Relaxed structures from a DFT study of these cases:
- MoO2Cl2 adsorbed on θ-TaN(0001), with a full layer of NH in the places of the next N
- the reaction N-H* + MoO2Cl2 → N-MoOCl2(OH)* on θ-TaN(0001), with a full layer of NH in the places of the next N
- the reaction N-H* + MoO2Cl2 → N-MoO2Cl* + HCl on θ-TaN(0001), with a full layer of NH in the places of the next N

They can include metastable forms and reference structures, such as a clean host or a free molecule. Learned potentials proposed many of the starting structures, and made any amorphous part.

A slab (Cl2H12MoN48O2Ta48), relaxed in r2SCAN+rVV10 with the first 36 atoms held:
113
Lattice="10.1499 0 0 -5.0749 8.79 0 0 0 30" pbc="T T F"
Ta 0 0 6
Ta 5.075 0 6
Ta 2.537 1.465 6
Ta 7.612 1.465 6
Ta 0 2.93 6
Ta 5.075 2.93 6
Ta -2.537 4.395 6
Ta 2.537 4.395 6
Ta 0 5.86 6
Ta 5.075 5.86 6
Ta -2.537 7.325 6
Ta 2.537 7.325 6
N 3.383 0 7.44
N 8.458 0 7.44
N 0.846 1.465 7.44
N 5.921 1.465 7.44
N -1.692 2.93 7.44
N 3.383 2.93 7.44
N 0.846 4.395 7.44
N 5.921 4.395 7.44
N -1.692 5.86 7.44
N 3.383 5.86 7.44
N -4.229 7.325 7.44
N 0.846 7.325 7.44
Ta 0 0 8.88
Ta 5.075 0 8.88
Ta 2.537 1.465 8.88
Ta 7.612 1.465 8.88
Ta 0 2.93 8.88
Ta 5.075 2.93 8.88
Ta -2.537 4.395 8.88
Ta 2.537 4.395 8.88
Ta 0 5.86 8.88
Ta 5.075 5.86 8.88
Ta -2.537 7.325 8.88
Ta 2.537 7.325 8.88
N 3.384 0 10.313
N 8.458 0 10.314
N 0.846 1.465 10.314
N 5.921 1.465 10.314
N -1.691 2.929 10.314
N 3.383 2.93 10.314
N 0.846 4.395 10.314
N 5.921 4.395 10.313
N -1.692 5.86 10.313
N 3.382 5.86 10.313
N -4.229 7.325 10.313
N 0.846 7.325 10.314
Ta 0 0 11.77
Ta 5.075 0.001 11.77
Ta 2.538 1.466 11.77
Ta 7.613 1.465 11.771
Ta 0 2.93 11.771
Ta 5.075 2.93 11.771
Ta -2.537 4.394 11.769
Ta 2.537 4.395 11.771
Ta 0 5.86 11.769
Ta 5.074 5.86 11.768
Ta -2.537 7.326 11.769
Ta 2.537 7.325 11.77
N 3.384 0.001 13.173
N 8.459 -0.001 13.175
N 0.847 1.464 13.173
N 5.921 1.467 13.174
N -1.691 2.93 13.174
N 3.385 2.931 13.174
N 0.845 4.395 13.174
N 5.921 4.396 13.171
N -1.693 5.861 13.172
N 3.382 5.86 13.173
N -4.228 7.324 13.172
N 0.845 7.325 13.173
Ta 0.001 0 14.638
Ta 5.077 0.001 14.636
Ta 2.538 1.467 14.636
Ta 7.613 1.464 14.64
Ta 0.001 2.928 14.64
Ta 5.077 2.933 14.643
Ta 2.535 4.394 14.641
Ta 7.611 4.392 14.634
Ta -0.001 5.86 14.635
Ta 5.072 5.86 14.63
Ta -2.537 7.328 14.638
Ta 2.535 7.325 14.64
N 3.387 0.001 15.861
N 0.847 1.463 15.864
N 5.92 1.466 15.868
N -1.691 2.932 15.867
N 3.384 2.93 15.869
N 0.842 4.396 15.868
N 5.923 4.402 15.862
N -1.695 5.856 15.856
N 3.385 5.861 15.866
N 0.844 7.326 15.863
N 5.919 7.322 15.857
N 3.384 8.788 15.869
H 3.375 0.019 16.874
H 0.861 1.437 16.876
H 5.91 1.465 16.881
H -1.698 2.949 16.879
H 3.384 2.921 16.882
H 0.83 4.412 16.881
H 5.943 4.475 16.873
H -1.694 5.834 16.868
H 3.413 5.859 16.878
H 0.814 7.317 16.876
H 5.92 7.254 16.868
H 3.394 8.782 16.881
O 6.479 5.964 18.652
Cl 2.055 0.348 19.147
Cl -0.49 6.536 19.167
Mo -2.692 6.93 19.655
O -3.005 6.64 21.283

A slab (Cl2H12MoN48O2Ta48), relaxed in r2SCAN+rVV10 with the first 36 atoms held:
113
Lattice="10.1499 0 0 -5.0749 8.79 0 0 0 30" pbc="T T F"
Ta 0 0 6
Ta 5.075 0 6
Ta 2.537 1.465 6
Ta 7.612 1.465 6
Ta 0 2.93 6
Ta 5.075 2.93 6
Ta -2.537 4.395 6
Ta 2.537 4.395 6
Ta 0 5.86 6
Ta 5.075 5.86 6
Ta -2.537 7.325 6
Ta 2.537 7.325 6
N 3.383 0 7.44
N 8.458 0 7.44
N 0.846 1.465 7.44
N 5.921 1.465 7.44
N -1.692 2.93 7.44
N 3.383 2.93 7.44
N 0.846 4.395 7.44
N 5.921 4.395 7.44
N -1.692 5.86 7.44
N 3.383 5.86 7.44
N -4.229 7.325 7.44
N 0.846 7.325 7.44
Ta 0 0 8.88
Ta 5.075 0 8.88
Ta 2.537 1.465 8.88
Ta 7.612 1.465 8.88
Ta 0 2.93 8.88
Ta 5.075 2.93 8.88
Ta -2.537 4.395 8.88
Ta 2.537 4.395 8.88
Ta 0 5.86 8.88
Ta 5.075 5.86 8.88
Ta -2.537 7.325 8.88
Ta 2.537 7.325 8.88
N 3.383 0 10.313
N 8.458 0 10.313
N 0.846 1.465 10.314
N 5.921 1.465 10.313
N -1.692 2.93 10.314
N 3.383 2.93 10.314
N 0.846 4.395 10.314
N 5.921 4.395 10.314
N -1.692 5.86 10.314
N 3.384 5.859 10.314
N -4.229 7.325 10.314
N 0.846 7.325 10.313
Ta 0 0 11.77
Ta 5.075 0 11.768
Ta 2.537 1.465 11.771
Ta 7.613 1.466 11.769
Ta 0 2.93 11.771
Ta 5.075 2.931 11.77
Ta -2.538 4.395 11.771
Ta 2.538 4.394 11.771
Ta 0 5.859 11.769
Ta 5.075 5.86 11.771
Ta -2.538 7.325 11.771
Ta 2.538 7.325 11.768
N 3.384 0 13.173
N 8.458 0.001 13.171
N 0.846 1.466 13.174
N 5.92 1.465 13.171
N -1.692 2.93 13.174
N 3.384 2.929 13.175
N 0.847 4.395 13.174
N 5.921 4.396 13.174
N -1.693 5.861 13.174
N 3.383 5.86 13.173
N -4.23 7.325 13.175
N 0.846 7.324 13.169
Ta 0.001 0.002 14.635
Ta 2.538 1.463 14.642
Ta 7.612 1.467 14.638
Ta 0 2.931 14.64
Ta 5.077 2.932 14.636
Ta -2.537 4.395 14.64
Ta 2.541 4.394 14.641
Ta -0.001 5.857 14.634
Ta 5.073 5.86 14.642
Ta -2.539 7.327 14.641
Ta 2.537 7.325 14.631
Ta 0.001 8.789 14.63
N 3.389 0.001 15.865
N 0.845 1.466 15.868
N 5.918 1.464 15.858
N -1.691 2.93 15.865
N 3.386 2.927 15.868
N 0.847 4.397 15.867
N 5.921 4.395 15.868
N -1.69 5.862 15.867
N 3.38 5.864 15.865
N 0.843 7.322 15.851
N 5.918 7.326 15.868
N 3.384 8.787 15.858
H 3.463 0.003 16.877
H 5.868 1.443 16.87
H 0.84 1.459 16.88
H 3.393 2.922 16.881
H 8.442 2.895 16.877
H 0.851 4.413 16.88
H 5.916 4.388 16.88
H -1.679 5.869 16.879
H 3.335 5.924 16.876
H 0.852 7.315 16.863
H 5.912 7.332 16.881
H 3.406 8.759 16.87
O 5.212 0.101 18.707
O 2.401 7.254 18.696
Cl 8.065 1.655 19.192
Mo 1.654 8.601 19.413
Cl 1.442 8.291 21.647

A slab (Cl2H12MoN48O2Ta48), relaxed in r2SCAN+rVV10 with the first 36 atoms held:
113
Lattice="10.1499 0 0 -5.0749 8.79 0 0 0 30" pbc="T T F"
Ta 0 0 6
Ta 5.075 0 6
Ta 2.537 1.465 6
Ta 7.612 1.465 6
Ta 0 2.93 6
Ta 5.075 2.93 6
Ta -2.537 4.395 6
Ta 2.537 4.395 6
Ta 0 5.86 6
Ta 5.075 5.86 6
Ta -2.537 7.325 6
Ta 2.537 7.325 6
N 3.383 0 7.44
N 8.458 0 7.44
N 0.846 1.465 7.44
N 5.921 1.465 7.44
N -1.692 2.93 7.44
N 3.383 2.93 7.44
N 0.846 4.395 7.44
N 5.921 4.395 7.44
N -1.692 5.86 7.44
N 3.383 5.86 7.44
N -4.229 7.325 7.44
N 0.846 7.325 7.44
Ta 0 0 8.88
Ta 5.075 0 8.88
Ta 2.537 1.465 8.88
Ta 7.612 1.465 8.88
Ta 0 2.93 8.88
Ta 5.075 2.93 8.88
Ta -2.537 4.395 8.88
Ta 2.537 4.395 8.88
Ta 0 5.86 8.88
Ta 5.075 5.86 8.88
Ta -2.537 7.325 8.88
Ta 2.537 7.325 8.88
N 3.384 0 10.314
N 8.458 0 10.314
N 0.846 1.465 10.314
N 5.92 1.465 10.314
N -1.691 2.929 10.313
N 3.383 2.93 10.314
N 0.846 4.395 10.313
N 5.92 4.395 10.313
N -1.691 5.861 10.313
N 3.383 5.86 10.314
N -4.229 7.325 10.314
N 0.846 7.325 10.314
Ta 0 0 11.77
Ta 5.075 0.001 11.771
Ta 2.538 1.465 11.771
Ta 7.612 1.464 11.769
Ta 0.001 2.93 11.769
Ta 5.074 2.93 11.771
Ta -2.537 4.395 11.767
Ta 2.537 4.395 11.77
Ta 0 5.861 11.769
Ta 5.074 5.86 11.77
Ta -2.537 7.326 11.77
Ta 2.537 7.325 11.771
N 3.384 0.001 13.174
N 8.459 0 13.174
N 0.846 1.465 13.173
N 5.921 1.467 13.174
N -1.691 2.93 13.169
N 3.383 2.93 13.175
N 0.845 4.396 13.173
N 5.921 4.396 13.172
N -1.692 5.86 13.171
N 3.383 5.86 13.175
N -4.229 7.324 13.174
N 0.845 7.325 13.175
Ta 0.002 -0.001 14.639
Ta 5.077 0.002 14.64
Ta 2.538 1.465 14.64
Ta 7.614 1.463 14.635
Ta 0.001 2.929 14.635
Ta 5.074 2.932 14.642
Ta -2.537 4.395 14.628
Ta 2.536 4.395 14.637
Ta -0.001 5.862 14.638
Ta 5.073 5.859 14.64
Ta -2.536 7.327 14.636
Ta 2.537 7.326 14.641
N 3.384 -0.001 15.868
N 8.46 0.002 15.867
N 0.846 1.465 15.864
N 5.924 1.468 15.868
N 3.381 2.931 15.869
N 8.454 2.931 15.854
N 0.844 4.393 15.863
N 5.926 4.396 15.862
N -1.695 5.86 15.856
N 3.381 5.861 15.869
N -4.227 7.321 15.868
N 0.846 7.325 15.866
H 8.465 0.02 16.88
H 0.826 1.493 16.877
H 5.934 1.471 16.881
H 3.379 2.939 16.881
H 8.428 2.94 16.866
H 0.853 4.407 16.875
H 6.001 4.407 16.873
H -1.749 5.818 16.867
H 3.381 5.856 16.881
H -4.22 7.311 16.88
H 0.826 7.294 16.878
H -1.694 8.777 16.88
O -2.565 4.633 18.664
Cl -0.321 2.303 19.169
Cl 0.427 5.865 19.168
Mo -1.216 4.351 19.663
O -1.632 4.441 21.291

A slab (Cl2H12MoN48O2Ta48), relaxed in r2SCAN+rVV10 with the first 36 atoms held:
113
Lattice="10.1499 0 0 -5.0749 8.79 0 0 0 30" pbc="T T F"
Ta 0 0 6
Ta 5.075 0 6
Ta 2.537 1.465 6
Ta 7.612 1.465 6
Ta 0 2.93 6
Ta 5.075 2.93 6
Ta -2.537 4.395 6
Ta 2.537 4.395 6
Ta 0 5.86 6
Ta 5.075 5.86 6
Ta -2.537 7.325 6
Ta 2.537 7.325 6
N 3.383 0 7.44
N 8.458 0 7.44
N 0.846 1.465 7.44
N 5.921 1.465 7.44
N -1.692 2.93 7.44
N 3.383 2.93 7.44
N 0.846 4.395 7.44
N 5.921 4.395 7.44
N -1.692 5.86 7.44
N 3.383 5.86 7.44
N -4.229 7.325 7.44
N 0.846 7.325 7.44
Ta 0 0 8.88
Ta 5.075 0 8.88
Ta 2.537 1.465 8.88
Ta 7.612 1.465 8.88
Ta 0 2.93 8.88
Ta 5.075 2.93 8.88
Ta -2.537 4.395 8.88
Ta 2.537 4.395 8.88
Ta 0 5.86 8.88
Ta 5.075 5.86 8.88
Ta -2.537 7.325 8.88
Ta 2.537 7.325 8.88
N 3.383 0 10.314
N 8.458 0 10.313
N 0.846 1.465 10.313
N 5.921 1.465 10.313
N -1.691 2.93 10.314
N 3.384 2.929 10.314
N 0.846 4.395 10.314
N 5.921 4.395 10.313
N -1.692 5.86 10.313
N 3.383 5.859 10.313
N -4.229 7.325 10.313
N 0.846 7.325 10.313
Ta 0 0 11.769
Ta 5.075 0 11.768
Ta 2.537 1.465 11.77
Ta 7.612 1.466 11.769
Ta 0 2.93 11.771
Ta 5.075 2.93 11.771
Ta -2.537 4.395 11.77
Ta 2.538 4.394 11.769
Ta 0 5.86 11.769
Ta 5.075 5.86 11.77
Ta -2.538 7.325 11.77
Ta 2.538 7.325 11.769
N 3.383 0 13.172
N 8.457 0 13.173
N 0.845 1.466 13.174
N 5.921 1.465 13.172
N -1.691 2.931 13.174
N 3.385 2.928 13.173
N 0.846 4.396 13.172
N 5.921 4.395 13.174
N -1.692 5.861 13.173
N 3.383 5.859 13.172
N -4.23 7.326 13.173
N 0.847 7.325 13.171
Ta 5.075 0 14.63
Ta 10.148 0.001 14.635
Ta 2.535 1.464 14.64
Ta 7.611 1.467 14.635
Ta 0.001 2.933 14.643
Ta 5.078 2.93 14.642
Ta -2.537 4.396 14.64
Ta 2.538 4.391 14.633
Ta 0 5.859 14.635
Ta 5.076 5.862 14.637
Ta -2.538 7.325 14.64
Ta 2.54 7.322 14.64
N 3.386 0 15.865
N 8.456 0.006 15.861
N 0.845 1.463 15.869
N 5.921 1.459 15.863
N -1.692 2.93 15.868
N 3.385 2.93 15.867
N 0.85 4.398 15.864
N 5.92 4.395 15.869
N -1.69 5.863 15.867
N 3.385 5.856 15.86
N -4.229 7.325 15.862
N 0.841 7.325 15.855
H 3.414 0.003 16.878
H 8.464 0.033 16.873
H 5.932 1.397 16.875
H 0.84 1.454 16.882
H 3.378 2.941 16.879
H 8.454 2.917 16.88
H 5.909 4.397 16.881
H 0.892 4.453 16.875
H 3.343 5.812 16.871
H -1.677 5.867 16.879
H 5.892 7.33 16.874
H 0.823 7.374 16.866
O 1.984 5.826 18.72
O 1.385 8.558 18.714
Cl 4.535 7.822 19.18
Mo 2.317 7.332 19.433
Cl 1.942 7.254 21.665

A slab (Cl2H12MoN48O2Ta48), relaxed in r2SCAN+rVV10 with the first 36 atoms held:
113
Lattice="10.1499 0 0 -5.0749 8.79 0 0 0 30" pbc="T T F"
Ta 0 0 6
Ta 5.075 0 6
Ta 2.537 1.465 6
Ta 7.612 1.465 6
Ta 0 2.93 6
Ta 5.075 2.93 6
Ta -2.537 4.395 6
Ta 2.537 4.395 6
Ta 0 5.86 6
Ta 5.075 5.86 6
Ta -2.537 7.325 6
Ta 2.537 7.325 6
N 3.383 0 7.44
N 8.458 0 7.44
N 0.846 1.465 7.44
N 5.921 1.465 7.44
N -1.692 2.93 7.44
N 3.383 2.93 7.44
N 0.846 4.395 7.44
N 5.921 4.395 7.44
N -1.692 5.86 7.44
N 3.383 5.86 7.44
N -4.229 7.325 7.44
N 0.846 7.325 7.44
Ta 0 0 8.88
Ta 5.075 0 8.88
Ta 2.537 1.465 8.88
Ta 7.612 1.465 8.88
Ta 0 2.93 8.88
Ta 5.075 2.93 8.88
Ta -2.537 4.395 8.88
Ta 2.537 4.395 8.88
Ta 0 5.86 8.88
Ta 5.075 5.86 8.88
Ta -2.537 7.325 8.88
Ta 2.537 7.325 8.88
N 3.383 0 10.313
N 8.458 0 10.314
N 0.846 1.465 10.314
N 5.921 1.466 10.313
N -1.692 2.93 10.314
N 3.383 2.93 10.314
N 0.846 4.395 10.314
N 5.921 4.395 10.314
N -1.691 5.86 10.313
N 3.383 5.86 10.314
N -4.23 7.325 10.313
N 0.846 7.325 10.313
Ta 0 0 11.771
Ta 5.075 0.001 11.768
Ta 2.537 1.465 11.77
Ta 7.613 1.465 11.77
Ta 0 2.93 11.77
Ta 5.075 2.93 11.77
Ta -2.537 4.395 11.77
Ta 2.538 4.395 11.77
Ta 0 5.86 11.77
Ta 5.075 5.86 11.77
Ta -2.538 7.325 11.768
Ta 2.538 7.325 11.769
N 3.383 0 13.17
N 8.458 0 13.174
N 0.847 1.465 13.175
N 5.921 1.466 13.173
N -1.691 2.931 13.173
N 3.383 2.929 13.175
N 0.846 4.395 13.175
N 5.921 4.396 13.174
N -1.691 5.861 13.172
N 3.383 5.86 13.173
N -4.23 7.325 13.173
N 0.845 7.325 13.172
Ta 5.073 0.003 14.632
Ta 10.148 0 14.64
Ta 2.538 1.464 14.642
Ta 7.614 1.467 14.64
Ta 0.001 2.929 14.638
Ta 5.076 2.932 14.64
Ta -2.536 4.395 14.636
Ta 2.538 4.395 14.638
Ta 0 5.86 14.639
Ta 5.074 5.86 14.64
Ta -2.54 7.327 14.631
Ta 2.537 7.324 14.634
N 0.846 1.465 15.869
N 5.922 1.464 15.866
N -1.691 2.931 15.863
N 3.384 2.93 15.868
N 0.847 4.395 15.867
N 5.923 4.397 15.868
N -1.695 5.864 15.858
N 3.383 5.86 15.863
N -4.228 7.324 15.866
N 0.844 7.331 15.856
N -1.69 8.787 15.858
N 3.38 8.789 15.868
H 5.909 1.447 16.878
H 0.851 1.467 16.881
H 3.377 2.926 16.881
H -1.683 2.954 16.875
H 0.839 4.393 16.88
H 5.936 4.4 16.88
H -1.709 5.889 16.87
H 3.355 5.866 16.875
H -4.201 7.325 16.878
H 0.847 7.359 16.868
H -1.655 8.716 16.87
H 3.369 8.774 16.88
O -1.051 7.567 18.665
Cl -1.002 4.327 19.139
Cl 1.969 6.406 19.161
Mo -0.265 6.431 19.658
O -0.511 6.766 21.288

A slab (Cl2H12MoN48O2Ta48), relaxed in r2SCAN+rVV10 with the first 36 atoms held:
113
Lattice="10.1499 0 0 -5.0749 8.79 0 0 0 30" pbc="T T F"
Ta 0 0 6
Ta 5.075 0 6
Ta 2.537 1.465 6
Ta 7.612 1.465 6
Ta 0 2.93 6
Ta 5.075 2.93 6
Ta -2.537 4.395 6
Ta 2.537 4.395 6
Ta 0 5.86 6
Ta 5.075 5.86 6
Ta -2.537 7.325 6
Ta 2.537 7.325 6
N 3.383 0 7.44
N 8.458 0 7.44
N 0.846 1.465 7.44
N 5.921 1.465 7.44
N -1.692 2.93 7.44
N 3.383 2.93 7.44
N 0.846 4.395 7.44
N 5.921 4.395 7.44
N -1.692 5.86 7.44
N 3.383 5.86 7.44
N -4.229 7.325 7.44
N 0.846 7.325 7.44
Ta 0 0 8.88
Ta 5.075 0 8.88
Ta 2.537 1.465 8.88
Ta 7.612 1.465 8.88
Ta 0 2.93 8.88
Ta 5.075 2.93 8.88
Ta -2.537 4.395 8.88
Ta 2.537 4.395 8.88
Ta 0 5.86 8.88
Ta 5.075 5.86 8.88
Ta -2.537 7.325 8.88
Ta 2.537 7.325 8.88
N 3.384 0.001 10.313
N 8.458 0 10.314
N 0.846 1.465 10.314
N 5.921 1.465 10.314
N -1.691 2.929 10.314
N 3.383 2.93 10.314
N 0.846 4.394 10.314
N 5.92 4.395 10.313
N -1.691 5.86 10.313
N 3.383 5.86 10.314
N -4.23 7.325 10.313
N 0.846 7.325 10.313
Ta -0.001 0 11.77
Ta 5.075 0.001 11.77
Ta 2.538 1.466 11.77
Ta 7.612 1.465 11.771
Ta 0.001 2.929 11.77
Ta 5.074 2.931 11.77
Ta -2.538 4.394 11.768
Ta 2.538 4.395 11.771
Ta 0.001 5.86 11.768
Ta 5.074 5.86 11.77
Ta -2.537 7.325 11.767
Ta 2.537 7.326 11.77
N 3.383 0 13.172
N 8.458 0 13.175
N 0.847 1.463 13.175
N 5.92 1.467 13.174
N -1.69 2.93 13.173
N 3.383 2.93 13.174
N 0.845 4.394 13.173
N 5.921 4.397 13.173
N -1.691 5.859 13.168
N 3.383 5.861 13.174
N -4.228 7.325 13.172
N 0.845 7.326 13.173
Ta 5.075 0.004 14.641
Ta 2.54 1.465 14.64
Ta 7.612 1.467 14.64
Ta 0.002 2.927 14.641
Ta 5.075 2.934 14.639
Ta 2.536 4.396 14.64
Ta 7.612 4.392 14.632
Ta 0.003 5.86 14.633
Ta 5.073 5.862 14.641
Ta -2.536 7.325 14.628
Ta 2.535 7.327 14.639
Ta 5.074 8.788 14.64
N -1.691 5.858 15.849
N 8.458 0.001 15.868
N 0.849 1.46 15.868
N 5.921 1.469 15.868
N -1.69 2.931 15.866
N 3.383 2.931 15.868
N 0.844 4.394 15.866
N 5.922 4.399 15.862
N 3.38 5.861 15.868
N -4.224 7.325 15.862
N 0.842 7.326 15.862
N -1.694 8.786 15.862
H 0.857 1.446 16.881
H 5.918 1.472 16.88
H 3.383 2.921 16.88
H -1.699 2.96 16.878
H 0.822 4.417 16.879
H 5.956 4.407 16.875
H -1.7 5.866 16.86
H 3.379 5.863 16.88
H -4.143 7.338 16.873
H 0.818 7.302 16.874
H -1.747 8.723 16.873
H 3.388 8.788 16.88
O -2.633 7.511 18.662
Cl 0.278 6.08 19.147
Cl 7.314 4.273 19.155
Mo -1.94 6.319 19.661
O -2.148 6.687 21.29

A slab (ClH11MoN48O2Ta48), relaxed in r2SCAN+rVV10 with the first 36 atoms held:
111
Lattice="10.1499 0 0 -5.0749 8.79 0 0 0 30" pbc="T T F"
Ta 0 0 6
Ta 5.075 0 6
Ta 2.537 1.465 6
Ta 7.612 1.465 6
Ta 0 2.93 6
Ta 5.075 2.93 6
Ta -2.537 4.395 6
Ta 2.537 4.395 6
Ta 0 5.86 6
Ta 5.075 5.86 6
Ta -2.537 7.325 6
Ta 2.537 7.325 6
N 3.383 0 7.44
N 8.458 0 7.44
N 0.846 1.465 7.44
N 5.921 1.465 7.44
N -1.692 2.93 7.44
N 3.383 2.93 7.44
N 0.846 4.395 7.44
N 5.921 4.395 7.44
N -1.692 5.86 7.44
N 3.383 5.86 7.44
N -4.229 7.325 7.44
N 0.846 7.325 7.44
Ta 0 0 8.88
Ta 5.075 0 8.88
Ta 2.537 1.465 8.88
Ta 7.612 1.465 8.88
Ta 0 2.93 8.88
Ta 5.075 2.93 8.88
Ta -2.537 4.395 8.88
Ta 2.537 4.395 8.88
Ta 0 5.86 8.88
Ta 5.075 5.86 8.88
Ta -2.537 7.325 8.88
Ta 2.537 7.325 8.88
N 3.383 0 10.313
N 8.458 0 10.313
N 0.845 1.466 10.314
N 5.92 1.465 10.313
N -1.692 2.93 10.314
N 3.383 2.93 10.313
N 0.846 4.395 10.314
N 5.922 4.395 10.314
N -1.691 5.86 10.314
N 3.384 5.86 10.313
N -4.229 7.326 10.314
N 0.846 7.324 10.314
Ta 0 0.002 11.77
Ta 2.536 1.466 11.769
Ta 7.611 1.465 11.769
Ta -0.002 2.933 11.77
Ta 5.075 2.929 11.769
Ta -2.537 4.396 11.772
Ta 2.538 4.396 11.769
Ta -0.001 5.86 11.772
Ta 5.078 5.86 11.768
Ta -2.537 7.324 11.771
Ta 2.538 7.324 11.77
Ta -0.002 8.788 11.768
N 8.458 -0.001 13.172
N 0.843 1.471 13.173
N 5.918 1.461 13.17
N 3.384 2.93 13.172
N 8.454 2.931 13.176
N 0.847 4.399 13.176
N 5.925 4.393 13.175
N -1.692 5.86 13.175
N 3.389 5.861 13.171
N -4.225 7.329 13.174
N 0.845 7.321 13.175
N -1.696 8.789 13.174
Ta 0.002 0.007 14.639
Ta 2.53 1.467 14.639
Ta 7.604 1.462 14.635
Ta -0.008 2.944 14.637
Ta 5.077 2.924 14.638
Ta 2.544 4.401 14.635
Ta 5.09 5.861 14.631
Ta -2.539 7.329 14.646
Ta 2.542 7.319 14.639
Ta -0.008 8.777 14.631
Ta 7.61 4.392 14.65
Ta 0.005 5.861 14.651
N 3.384 0.015 15.859
N 8.458 0.001 15.865
N 0.842 1.471 15.865
N 5.916 1.458 15.861
N 3.383 2.93 15.865
N 8.458 2.908 15.865
N 0.865 4.384 15.864
N 5.903 4.387 15.862
N -1.687 5.85 15.944
N 3.392 5.86 15.862
N 0.861 7.337 15.863
N 5.907 7.332 15.86
H 3.445 0.002 16.871
H 5.907 1.445 16.874
H 0.84 1.474 16.878
H 8.499 2.846 16.875
H 3.386 2.927 16.877
H 0.897 4.316 16.874
H 5.872 4.451 16.873
H 3.407 5.859 16.875
H 5.882 7.274 16.872
H 0.824 7.399 16.874
H 3.385 8.787 16.878
Mo -1.704 5.877 17.821
O -3.334 5.891 18.332
O -0.938 7.316 18.334
Cl -0.648 4.096 18.852

A slab (Cl2H12MoN48O2Ta48, net moment 0.8 μB), relaxed in r2SCAN+rVV10 with the first 36 atoms held:
113
Lattice="10.1499 0 0 -5.0749 8.79 0 0 0 30" pbc="T T F"
Ta 0 0 6
Ta 5.075 0 6
Ta 2.537 1.465 6
Ta 7.612 1.465 6
Ta 0 2.93 6
Ta 5.075 2.93 6
Ta -2.537 4.395 6
Ta 2.537 4.395 6
Ta 0 5.86 6
Ta 5.075 5.86 6
Ta -2.537 7.325 6
Ta 2.537 7.325 6
N 3.383 0 7.44
N 8.458 0 7.44
N 0.846 1.465 7.44
N 5.921 1.465 7.44
N -1.692 2.93 7.44
N 3.383 2.93 7.44
N 0.846 4.395 7.44
N 5.921 4.395 7.44
N -1.692 5.86 7.44
N 3.383 5.86 7.44
N -4.229 7.325 7.44
N 0.846 7.325 7.44
Ta 0 0 8.88
Ta 5.075 0 8.88
Ta 2.537 1.465 8.88
Ta 7.612 1.465 8.88
Ta 0 2.93 8.88
Ta 5.075 2.93 8.88
Ta -2.537 4.395 8.88
Ta 2.537 4.395 8.88
Ta 0 5.86 8.88
Ta 5.075 5.86 8.88
Ta -2.537 7.325 8.88
Ta 2.537 7.325 8.88
N 3.383 0.001 10.315
N 8.459 0 10.314
N 0.846 1.465 10.315
N 5.92 1.466 10.315
N -1.691 2.929 10.315
N 3.383 2.93 10.314
N 0.846 4.395 10.314
N 5.921 4.394 10.315
N -1.692 5.86 10.314
N 3.383 5.859 10.314
N -4.229 7.324 10.315
N 0.845 7.326 10.314
Ta 5.072 0.002 11.767
Ta 2.538 1.469 11.773
Ta 7.612 1.466 11.767
Ta 0.004 2.931 11.769
Ta 5.072 2.93 11.774
Ta -2.536 4.394 11.769
Ta 2.539 4.392 11.771
Ta 0 5.861 11.769
Ta 5.073 5.857 11.767
Ta -2.538 7.326 11.767
Ta 2.536 7.324 11.766
Ta -5.074 8.788 11.769
N 3.378 0.004 13.171
N 0.852 1.462 13.18
N 5.919 1.473 13.175
N -1.69 2.934 13.169
N 3.383 2.93 13.178
N 0.85 4.396 13.176
N 5.92 4.385 13.178
N -1.687 5.858 13.172
N 3.38 5.857 13.169
N 0.84 7.327 13.17
N 5.914 7.326 13.168
N 3.388 8.787 13.171
Ta 5.049 0.014 14.637
Ta 7.609 1.48 14.632
Ta 0.025 2.948 14.639
Ta -2.52 4.376 14.639
Ta 5.054 5.843 14.636
Ta 0.003 5.866 14.64
Ta -2.535 7.339 14.633
Ta 2.538 7.31 14.628
Ta 5.087 8.766 14.642
Ta 2.528 1.467 14.657
Ta 5.079 2.931 14.661
Ta 2.533 4.396 14.652
N 5.949 1.44 15.85
N 3.377 5.884 15.834
N -1.702 8.773 15.839
N 8.451 0.009 15.853
N 0.815 1.451 15.866
N -1.678 2.909 15.858
N 0.837 4.412 15.864
N 5.952 4.415 15.866
N -1.706 5.862 15.86
N 0.851 7.349 15.857
N 5.928 7.298 15.858
N 3.421 2.944 16.027
H 3.414 5.906 16.849
H 3.379 0.024 16.861
H 8.434 0.029 16.866
H 0.778 1.484 16.879
H 6.032 1.464 16.864
H 8.436 2.888 16.871
H 0.832 4.344 16.876
H 5.984 4.44 16.881
H -1.742 5.86 16.872
H 5.927 7.279 16.872
H 0.872 7.37 16.87
Mo 3.41 2.859 17.877
O 1.779 3.007 18.288
O 3.475 0.991 18.374
Cl 3.841 5.03 18.743
H 4.308 0.787 18.82
Cl 5.731 2.594 18.826
